First-principles data

## potassium- and Ta-codoped perovskite BaTiO3 (1 K for Ba, 1 Ta for Ti, 8 f.u.), one quasi-random cell, stress-free, space group Cm
r²SCAN+rVV10 results
remark: not checked against measurements
effective coordination number of K: 11.9
largest displacement of K from its ideal site: 0.11 Å
mean bond length of Ti: 1.950 Å
shortest bond of Ti: 1.834 Å
effective coordination number of Ti: 5.1
largest displacement of Ti from its ideal site: 0.20 Å

## V_O carrying 2 extra H atoms near the amorphous Al2O3/orthorhombic Hf0.5Zr0.5O2(100) interface, 0.7 Å into the amorphous Al2O3 from interface 1
r2SCAN meta-GGA results
remark: one site in one model; one charge is only metastable; the passivant doesn't stay bonded at the defect; the same calculation in HSE06 missed its lab check
transition level above valence band of orthorhombic Hf0.5Zr0.5O2 (+3/+2): 0.23 eV